Calculated properties

Crystal; Symmetry; System; Functional; Remark; Result
Ag1 Ga1 Sc1; P-6m2, hexagonal; palladium-on-silver substitution, 16.7% Pd doping; HSE12s; -; DOS near EF (about ±0.4 eV) 0.441 states/eV per atom
Al4 Ir1 Ni1 Ru4; P4mm, tetragonal; neutral vacancy on the ruthenium sublattice (site 1 of 4), 40 atoms per supercell; HSE03; -; DOS near EF (about ±0.4 eV) 0.558 states/eV per atom
In1 La2 Rh2; P4/mbm, tetragonal; cerium-on-lanthanum substitution, 1/12 substitution; r2SCAN+SOC; -; DOS near EF (about ±0.4 eV) 0.654 states/eV per atom
Si2 W1 Zr2; P4/mbm, tetragonal; -; LDA (VWN); -; DOS near EF (about ±0.4 eV) 0.392 states/eV per atom
AgCu19; P-1; neutral Cu vacancy (site 3 of 10), 40-atom cell; SOGGA11; -; DOS near EF (about ±0.4 eV) 0.305 states/eV per atom
Ag2 Co1 Cu1; P3m1, trigonal; cadmium-on-copper substitution (next to 3 Ag, 3 Co and 6 Cu), 16.7% Cd doping; DFT (r2SCAN); -; "DOS near EF (about ±0.4 eV) 0.499 states/eV per atom; near-EF spin polarization -47.43 %; total magnetic moment per cell 11.7 Bohr magnetons; highest spin moment of any atom 2.083 Bohr magnetons"
C3 P1 Zr4; P6_3/mmc, hexagonal; neutral vacancy on the carbon sublattice (site 1 of 2), 48 atoms per supercell; DFT-PBEsol; -; DOS near EF (about ±0.4 eV) 0.277 states/eV per atom
Al5 Cu1 Ti1; R3m, rhombohedral; zinc-on-aluminum substitution (site 4 of 5), 1/20 substitution; DFT-PBEsol; -; DOS near EF (about ±0.4 eV) 0.581 states/eV per atom
Pt5 Rh1 Ta6; Immm, orthorhombic; -; DFT-PBEsol; -; DOS near EF (about ±0.4 eV) 0.579 states/eV per atom
Ca2IrPd3Ga4; C222; Sn substituting for Ga (site 1 of 3), 1 in 12; DFT (r2SCAN); -; DOS near EF (about ±0.4 eV) 0.410 states/eV per atom
Ni1 Te1; R3m, rhombohedral; -; hybrid DFT (HSE06); -; DOS near EF (about ±0.4 eV) 0.346 states/eV per atom
ordered YPt2In0.5Ga1.5; P-4m2, tetragonal; neutral yttrium on the gallium site (8-fold site), 30 atoms per supercell; DFT-PBEsol; -; DOS near EF (about ±0.4 eV) 0.493 states/eV per atom
ordered Al0.25Ga0.75SnTe; Pm, monoclinic; -; rVV10; -; "DOS near EF (about ±0.4 eV) 0.173 states/eV per atom; arithmetic mean of the Voigt and Reuss shear moduli 12.86 GPa; aggregate Young's modulus Y (VRH) 33.36 GPa; maximum zone-centre phonon frequency ω_max of the modelled cell 303.8 cm-1; energy of mixing ΔE_mix (reference states: GaSnTe and AlSnTe, both in space group R-3m) -1.819 meV per atom; Hill-averaged Poisson ratio 0.298"
Au2 Bi1 Cu2 Sn3; P3m1, trigonal; -; DFT-PBEsol; -; DOS near EF (about ±0.4 eV) 0.411 states/eV per atom
Nb1 O8 Ti3; Pmm2, orthorhombic; neutral vacancy on the titanium sublattice (site 2 of 3), 24 atoms per supercell; hybrid DFT (HSE06); doubtful: a missing or small moment may come from starting with too little spin, or none; DOS near EF (about ±0.4 eV) 0.436 states/eV per atom
rutile VO2; -; phosphorus-on-oxygen substitution, 1/16 substitution; DFT (r2SCAN); -; "DOS near EF (about ±0.4 eV) 0.290 states/eV per atom; near-EF spin polarization 94.30 %; total magnetic moment per cell 7 Bohr magnetons; highest spin moment of any atom 1.102 Bohr magnetons"
Nb8 Ta3; C2/m, monoclinic; -; rev-vdW-DF2; -; DOS near EF (about ±0.4 eV) 1.409 states/eV per atom
Sc5Hf3N8; R-3m; -; DFT (r2SCAN); -; DOS near EF (about ±0.4 eV) 0.197 states/eV per atom
C2 Ga2 Ta1 Ti3; P3m1, trigonal; silicon-on-carbon substitution (next to 6 Ti), 1/8 substitution; r2SCAN+SOC; -; DOS near EF (about ±0.4 eV) 0.363 states/eV per atom
Ir1 Ta4 W3; Pmmm, orthorhombic; zirconium-on-tantalum substitution (next to 2 Ir and 6 W), 1/16 substitution; DFT (r2SCAN); -; DOS near EF (about ±0.4 eV) 0.510 states/eV per atom
Hf4 Mn1; I4/m, tetragonal; neutral hafnium on the manganese site, 25 atoms per supercell; hybrid DFT (HSE06); -; DOS near EF (about ±0.4 eV) 0.676 states/eV per atom
Ge3 Ta2 Ti3; P6_3/mcm, hexagonal; neutral vacancy on the tantalum sublattice, 32 atoms per supercell; hybrid DFT (HSE06); -; DOS near EF (about ±0.4 eV) 0.485 states/eV per atom
Ni3 Ru7; P-6m2, hexagonal; cobalt-on-ruthenium substitution (site 2 of 4), 14.3% Co doping; DFT-PBEsol; -; "DOS near EF (about ±0.4 eV) 1.234 states/eV per atom; near-EF spin polarization -11.30 %; total magnetic moment per cell 1.771 Bohr magnetons; highest spin moment of any atom 0.994 Bohr magnetons"
C1 Mn2 Si1 Zr1; Cmcm, orthorhombic; -; DFT-PBEsol; -; "DOS near EF (about ±0.4 eV) 0.694 states/eV per atom; near-EF spin polarization -3.95 %; highest spin moment of any atom 0.851 Bohr magnetons"